* spinel MnRh₂O₄: r2SCAN+U Bader partial charge averaged over Mn sites 1.51 e, Bader partial charge averaged over Rh sites 1.35 e, Bader partial charge averaged over O sites -1.05 e
* Fr₂NaAlH₆ (Fm3̄m): r2SCAN Bader partial charge averaged over Fr sites 0.76 e, Bader partial charge averaged over Na sites 0.86 e, Bader partial charge averaged over Al sites 2.31 e, Bader partial charge averaged over H sites -0.78 e